Relaxed structures from a DFT study of Sc on Si's site next to vanadium (V, which isn't a vacancy) on Si's site in SiC (P63mc)

They can include metastable forms and reference structures, such as a clean host or a free molecule. Learned potentials proposed many of the starting structures, and made any amorphous part.

A periodic cell (C200ScSi198V, charge -1, net moment 1 μB), relaxed in HSEsol:
400
Lattice="15.3109 0 0 -7.6554 13.2596 0 0 0 20.0429" pbc="T T T"
Si 0 0 -0.001
Si 3.062 0 -0.001
Si 6.124 0 0
Si 9.187 0.001 -0.001
Si 12.247 0.001 -0.001
Si -1.533 2.653 0
Si 1.531 2.652 -0.001
Si 4.593 2.652 0
Si 7.656 2.653 0
Si 10.717 2.653 -0.001
Si -3.063 5.304 -0.002
Si 6.125 5.304 -0.002
Si 9.186 5.303 -0.001
Si -4.594 7.955 -0.001
Si -6.125 10.608 -0.001
Si -3.063 10.608 -0.001
C -0.001 0 1.878
C 3.062 0 1.878
C 6.124 -0.001 1.879
C 9.187 0 1.877
C 12.247 0.001 1.877
C -1.533 2.653 1.878
C 1.532 2.652 1.878
C 4.593 2.651 1.879
C 7.656 2.652 1.879
C 10.717 2.652 1.879
C -3.062 5.303 1.877
C -0.001 5.304 1.876
C 3.062 5.305 1.874
C 6.125 5.303 1.876
C 9.186 5.303 1.878
C -4.593 7.954 1.877
C -1.53 7.954 1.874
C 1.531 7.956 1.876
C 4.592 7.955 1.875
C 7.655 7.954 1.875
C -6.126 10.608 1.878
C -3.062 10.608 1.878
C 0.001 10.607 1.874
C 3.061 10.608 1.876
C 6.122 10.607 1.874
Si -0.001 1.769 2.503
Si 3.062 1.765 2.508
Si 6.125 1.768 2.505
Si 9.186 1.768 2.507
Si 12.248 1.768 2.506
Si -1.531 4.42 2.505
Si 1.531 4.422 2.501
Si 4.593 4.421 2.502
Si 7.655 4.42 2.506
Si 10.717 4.42 2.506
Si -3.061 7.071 2.503
Si 0.001 7.071 2.503
Si 3.062 7.072 2.503
Si 6.123 7.071 2.502
Si 9.186 7.071 2.504
Si -4.594 9.723 2.503
Si -1.529 9.722 2.499
Si 1.531 9.723 2.503
Si 4.592 9.723 2.502
Si 7.652 9.723 2.499
Si -6.123 12.377 2.507
Si -3.065 12.377 2.508
Si 0.001 12.374 2.502
Si 3.061 12.375 2.504
Si 6.122 12.375 2.501
C -0.001 1.77 4.384
C 3.062 1.765 4.393
C 6.125 1.767 4.387
C 9.186 1.767 4.391
C 12.248 1.768 4.391
C -1.53 4.42 4.389
C 1.532 4.424 4.382
C 4.593 4.423 4.383
C 7.655 4.419 4.39
C 10.718 4.42 4.391
C -3.059 7.07 4.385
C 0.002 7.071 4.386
C 3.062 7.072 4.387
C 6.121 7.07 4.384
C 9.186 7.071 4.388
C -4.595 9.722 4.385
C -1.525 9.719 4.378
C 1.532 9.722 4.387
C 4.59 9.722 4.385
C 7.648 9.72 4.379
C -6.124 12.376 4.393
C -3.065 12.376 4.393
C 0.003 12.372 4.383
C 3.061 12.374 4.388
C 6.119 12.373 4.381
Si 3.061 0 5.033
Si 15.304 0 5
Si -1.53 2.652 5.012
Si 1.53 2.658 5.002
Si 4.593 2.657 5.004
Si 7.654 2.651 5.013
Si 10.717 2.651 5.012
Si -3.06 5.304 5.01
Si 0.002 5.304 5.008
Si 3.062 5.305 5.008
Si 6.123 5.304 5.008
Si 9.186 5.304 5.011
Si -4.59 7.954 5.005
Si -1.527 7.954 5.006
Si 1.532 7.955 5.008
Si 4.592 7.955 5.008
Si 7.651 7.953 5.003
Si -3.055 10.601 4.995
Si 0.002 10.605 5.007
Si 3.061 10.606 5.009
Si 6.119 10.606 5.004
Si 9.176 10.603 4.999
Si -1.526 13.256 5.004
Si 1.531 13.258 5.009
Si 4.592 13.258 5.01
C 3.06 0 6.932
C 12.244 -0.001 6.887
C 15.294 0.001 6.863
C -1.531 2.654 6.89
C 1.529 2.668 6.868
C 4.594 2.665 6.87
C 7.655 2.651 6.891
C 10.717 2.652 6.89
C -3.059 5.303 6.887
C 0.002 5.307 6.885
C 3.063 5.306 6.886
C 6.124 5.305 6.885
C 9.187 5.304 6.89
C 7.648 7.95 6.875
C -4.584 7.951 6.879
C -1.524 7.951 6.883
C 1.534 7.955 6.887
C 4.593 7.956 6.887
C -3.045 10.592 6.859
C 0.003 10.604 6.885
C 3.06 10.606 6.886
C 6.115 10.605 6.881
C 9.165 10.595 6.872
C -1.518 13.251 6.871
C 1.533 13.257 6.886
Si 1.487 0.91 7.508
Si 4.633 0.905 7.512
Si 7.659 0.88 7.52
Si 10.716 0.883 7.517
Si 13.772 0.885 7.521
Si 0 3.542 7.52
Si 3.062 3.535 7.512
Si 6.123 3.54 7.52
Si 9.185 3.536 7.518
Si 12.249 3.536 7.518
Si -1.527 6.187 7.516
Si 1.533 6.187 7.516
Si 4.594 6.188 7.516
Si 7.653 6.188 7.516
Si 10.721 6.185 7.517
Si -3.053 8.833 7.515
Si 0.003 8.838 7.515
Si 3.063 8.839 7.515
Si 6.125 8.84 7.513
Si 9.186 8.817 7.502
Si -4.589 11.443 7.477
Si -1.53 11.489 7.511
Si 1.531 11.49 7.516
Si 4.588 11.491 7.517
Si 7.638 11.503 7.504
C 1.333 1.002 9.324
C 4.781 0.988 9.328
C -4.55 11.219 9.287
C 7.695 0.882 9.404
C 10.713 0.887 9.401
C 13.723 0.902 9.404
C 3.063 3.537 9.398
C 9.188 3.538 9.402
C 12.244 3.538 9.401
C -0.019 3.575 9.404
C 6.141 3.57 9.403
C -1.527 6.184 9.4
C 1.534 6.191 9.402
C 4.594 6.191 9.401
C 7.652 6.184 9.401
C 10.731 6.167 9.401
C 9.192 8.72 9.357
C -3.026 8.795 9.399
C 0.009 8.836 9.401
C 3.064 8.839 9.401
C 6.123 8.84 9.4
C -1.517 11.489 9.399
C 1.532 11.49 9.401
C 4.57 11.492 9.403
C 7.564 11.551 9.369
Sc -4.607 13.229 9.927
Si 6.156 0.014 10.013
Si 9.199 -0.001 10.023
Si 12.229 0.002 10.023
Si 15.262 0.04 10.012
Si -1.538 2.663 10.02
Si 1.503 2.675 10.013
Si 4.62 2.667 10.012
Si 7.657 2.654 10.017
Si 10.716 2.653 10.019
Si -3.056 5.299 10.021
Si -0.003 5.317 10.023
Si 3.064 5.302 10.019
Si 6.129 5.314 10.023
Si 9.188 5.304 10.018
Si -4.576 7.935 10.015
Si -1.513 7.938 10.023
Si 7.651 7.944 10.022
Si 1.537 7.955 10.021
Si 4.593 7.956 10.02
Si -3.025 10.554 10.024
Si 0.006 10.606 10.021
Si 3.054 10.605 10.022
Si 6.104 10.612 10.021
V 9.161 10.575 9.975
C 6.128 -0.001 11.902
C 12.244 0 11.904
C 15.304 0.008 11.904
C -1.533 2.657 11.903
C 1.53 2.657 11.902
C 4.594 2.656 11.901
C 7.655 2.653 11.9
C 10.717 2.653 11.9
C -3.06 5.305 11.902
C 0.001 5.309 11.905
C 3.063 5.305 11.901
C 6.124 5.308 11.904
C 9.187 5.306 11.9
C -4.59 7.956 11.9
C -1.525 7.954 11.905
C 1.533 7.956 11.903
C 4.593 7.957 11.902
C 7.653 7.955 11.903
C -3.056 10.605 11.906
C 0.002 10.606 11.903
C 3.059 10.607 11.904
C 6.118 10.608 11.904
C 1.534 13.258 11.904
C 9.176 10.616 11.962
C 3.063 0.003 12.06
Si 0.001 1.771 12.528
Si 3.063 1.765 12.544
Si 6.121 1.767 12.525
Si 9.185 1.768 12.525
Si 12.249 1.769 12.525
Si -1.529 4.422 12.528
Si 1.532 4.419 12.527
Si 4.594 4.418 12.527
Si 7.655 4.421 12.524
Si 10.718 4.422 12.524
Si -3.06 7.074 12.527
Si 0.003 7.072 12.532
Si 3.064 7.071 12.527
Si 6.125 7.073 12.53
Si 9.188 7.076 12.524
Si -4.595 9.73 12.525
Si -1.529 9.723 12.532
Si 1.531 9.724 12.529
Si 4.591 9.725 12.529
Si 7.652 9.724 12.534
Si -3.066 12.381 12.547
Si -0.001 12.377 12.527
Si 3.061 12.375 12.531
Si 6.125 12.38 12.527
Si -6.122 12.388 12.556
C 0 1.771 14.418
C 3.062 1.789 14.436
C 6.123 1.768 14.416
C 9.186 1.769 14.413
C 12.248 1.769 14.413
C -1.531 4.422 14.415
C 1.53 4.424 14.416
C 4.595 4.423 14.415
C 7.656 4.421 14.412
C 10.718 4.421 14.412
C -3.061 7.073 14.414
C 0.001 7.073 14.417
C 3.062 7.073 14.414
C 6.123 7.072 14.416
C 9.186 7.074 14.413
C -4.591 9.725 14.42
C -1.528 9.721 14.418
C 1.531 9.724 14.415
C 4.59 9.724 14.415
C 7.645 9.72 14.424
C -6.142 12.377 14.447
C -3.047 12.367 14.437
C 0.003 12.375 14.415
C 3.061 12.376 14.417
C 6.121 12.377 14.417
Si 3.062 0.004 15.022
Si 6.127 -0.001 15.038
Si 9.186 0.001 15.031
Si 12.248 0.001 15.031
Si 15.305 0.003 15.042
Si -1.53 2.653 15.032
Si 1.531 2.657 15.039
Si 4.593 2.657 15.038
Si 7.653 2.652 15.03
Si 10.717 2.653 15.029
Si -3.062 5.305 15.03
Si 0.001 5.305 15.032
Si 3.063 5.304 15.031
Si 6.124 5.305 15.031
Si 9.186 5.306 15.029
Si -4.593 7.959 15.031
Si -1.53 7.956 15.033
Si 1.532 7.956 15.032
Si 4.593 7.956 15.031
Si 7.654 7.956 15.034
Si -3.059 10.606 15.04
Si 0 10.608 15.032
Si 3.061 10.608 15.032
Si 6.121 10.609 15.034
Si 9.181 10.609 15.034
C 3.063 0.002 16.913
C 6.127 0.002 16.919
C 9.186 0.002 16.912
C 12.247 0.002 16.913
C 15.305 0.004 16.922
C -1.533 2.654 16.914
C 1.528 2.655 16.919
C 4.596 2.654 16.918
C 7.656 2.653 16.912
C 10.717 2.653 16.911
C -3.063 5.304 16.911
C -0.001 5.304 16.913
C 3.062 5.304 16.912
C 6.125 5.304 16.912
C 9.186 5.304 16.91
C -4.594 7.955 16.913
C -1.532 7.956 16.913
C 1.531 7.956 16.912
C 4.593 7.956 16.912
C 7.656 7.955 16.914
C -3.062 10.605 16.92
C 0 10.608 16.913
C 3.061 10.608 16.912
C 6.122 10.609 16.915
C 9.185 10.605 16.917
Si 1.531 0.884 17.538
Si 4.592 0.884 17.539
Si 7.656 0.886 17.54
Si 10.717 0.885 17.537
Si 13.777 0.886 17.542
Si -0.002 3.536 17.54
Si 3.062 3.536 17.539
Si 6.125 3.536 17.54
Si 9.186 3.537 17.536
Si 12.248 3.537 17.537
Si -1.532 6.188 17.537
Si 1.531 6.188 17.537
Si 4.594 6.188 17.536
Si 7.656 6.188 17.537
Si 10.717 6.188 17.537
Si -3.063 8.839 17.54
Si 0 8.84 17.537
Si 3.062 8.84 17.537
Si 6.124 8.84 17.537
Si 9.187 8.84 17.539
Si -4.594 11.493 17.537
Si -1.532 11.493 17.539
Si 1.53 11.493 17.537
Si 4.592 11.494 17.538
Si 7.655 11.493 17.539
C 1.531 0.884 19.425
C 4.593 0.884 19.425
C 7.656 0.885 19.425
C 10.717 0.885 19.422
C 13.778 0.885 19.426
C -0.002 3.536 19.425
C 3.062 3.536 19.424
C 6.125 3.536 19.425
C 9.186 3.536 19.423
C 12.247 3.536 19.423
C -1.532 6.187 19.422
C 1.531 6.188 19.422
C 4.594 6.188 19.422
C 7.656 6.187 19.422
C 10.717 6.187 19.423
C -3.063 8.839 19.425
C 0 8.84 19.422
C 3.062 8.84 19.422
C 6.124 8.84 19.422
C 9.186 8.839 19.425
C -4.594 11.492 19.424
C -1.531 11.492 19.425
C 1.531 11.493 19.422
C 4.592 11.493 19.423
C 7.654 11.492 19.424
Si -0.001 5.304 20.041
Si 3.062 5.304 20.04
Si -1.531 7.955 20.04
Si 1.531 7.956 20.04
Si 4.593 7.956 20.04
Si 7.655 7.955 20.04
Si 0 10.608 20.04
Si 3.061 10.608 20.04
Si 6.123 10.608 20.039
